* ThSi2-type YSi2, K_Y center, dopant: K, 25%: r²SCAN density of states within about 0.4 eV of the Fermi energy 0.340 states/eV per atom
* W2Ti3V3Si8 (Pmm2), Zr substituting for W (next to 6 Si, 2 Ti and 4 W), 1 in 4: HSE06 density of states within about 0.4 eV of the Fermi energy 0.349 states/eV per atom
* Pd7Fe (Fm-3m), neutral V_Pd center (next to 12 Pd), 32-atom supercell: N12 density of states within about 0.4 eV of the Fermi energy 1.353 states/eV per atom, electron spin polarization in an energy window around EF -31.22 %, total spin magnetic moment of the cell 20.45 μB, max. atomic spin moment ms 3.171 μB
* Zn5YMg7 (Cm), neutral Zn_Mg center (next to 7 Mg, 1 Y and 6 Zn), 26-atom supercell: r²SCAN+rVV10 density of states within about 0.4 eV of the Fermi energy 0.299 states/eV per atom